Y₂N (R3̄m); HSE06; density of states within about 0.2 eV of the Fermi level: 0.542 states/eV per atom; mean Fermi velocity: 4.163 10⁵ m/s
CdIn₂S₂Se₂ (C2); PBEsol (remark: doubtful); mean electronic relative permittivity: 7.162; long-wavelength refractive index (mean over directions): 2.676
Pb₂SrS₃ (P3̄m1); LDA; lowest optical phonon at the zone centre (negative if imaginary): 49.75 cm⁻¹
Ga3Al3N2As4 (P3m1); PBEsol; formation energy: -0.2 eV/atom
BaAuSn (P6₃/mmc); PBEsol; lowest optical phonon at the zone centre (negative if imaginary): 40.01 cm⁻¹; resistivity from phonons at 300 K (in the basal plane): 73.60 μΩ cm; resistivity from phonons at 300 K (along c): 360.4 μΩ cm; electron-phonon coupling constant λ: 0.963; electrons' mean free path at 300 K: 1.818 nm
Pt₅GaP (P4/mmm); HSE06; volume: 15 Å³/atom
ZrMn2O6 (P-31m), at 2.5 GPa; PBEsol (remark: not the ground state; without LO-TO splitting); highest zone-center phonon: 765 cm-1
NbV3Ni8 (Immm), +1% biaxial strain in the (001) plane; rVV10; density of states within about 0.4 eV of the Fermi level: 0.801 states/eV per atom
Y2AgGe (Amm2), on the lattice of Y2AgSi; r2SCAN; calculated band gap: 0.0 eV
TiNi₄Cu (F4̄3m); PBEsol (remark: doubtful); density of states within about 0.2 eV of the Fermi level: 0.625 states/eV per atom
Mg₂SeI₂ (P3̄m1); PET-OMAD-S+D3(BJ) (machine-learned potential); lowest optical phonon at the zone centre (negative if imaginary): 53.81 cm⁻¹; mean lattice thermal conductivity at 300 K: 2.823 W/(m K); lattice thermal conductivity across the c axis at 300 K: 3.730 W/(m K); lattice thermal conductivity along the c axis at 300 K: 1.010 W/(m K); mean lattice thermal conductivity at 300 K with a single isotope of each element: 2.837 W/(m K)
InAl₃P₂Sb₂ (Cm), strained +0.75% in shear between [010] and [001]; r2SCAN (remark: without LO-TO splitting); highest zone-center phonon: 390 cm-1